First-principles data

## NbTa2VSe8 [P-1]
DFT (PBEsol) results
remark: not the ground state
ΔHf: -0.6 eV per atom